Computed values

r²SCAN predicts that the (100) face of tin dioxide (P42/nmc, No. 137) (slab thickness = 10.8 Å) (remark: doubtful: it includes the strain energy of another functional's geometry) has a surface energy σ of 1.20 J/m^2.